DFT-r2SCAN run on orthorhombic Rb₂CuVS₄ [Fddd] finished: theoretical smallest direct gap = 1.734 eV
DFT-r2SCAN run on LaNiSb [P63/mmc], (11-20) surface, 4.4 Å film finished: theoretical smallest direct gap = 0.292 eV
N12-SX run on orthorhombic RbKS [Pnma], (100)-oriented surface, 12.2 Å thin film finished: theoretical smallest direct gap = 2.094 eV
DFT-HSE06 run on monoclinic ScCuSSe [C2/m], (100)-oriented surface, 18.6 Å thin film finished: theoretical smallest direct gap = 1.730 eV
DFT-PBEsol run on tetragonal Al₂PSb [I4̄2d], (110)-oriented surface, 10.3 Å thin film finished: theoretical smallest direct gap = 0.943 eV
DFT-PBEsol run on tetragonal SnGe₃ [I4̄2d], (110)-oriented surface, slab thickness 10.4 Å, H-passivated finished: theoretical smallest direct gap = 0.784 eV
HSEsol+SOC run on monoclinic Ga₄AlP₃Sb₂ [Cm] finished: theoretical smallest direct gap = 1.262 eV, hole mass (harmonic mean over directions) = 0.182 m_e
DFT (LDA) run on trigonal MgZn₂N₂ [P3̄m1], (112̄0)-oriented surface, 8.3 Å thin film (remark: doubtful: the gap is so narrow that the bands may be crossed or inverted) finished: theoretical smallest direct gap = 0.118 eV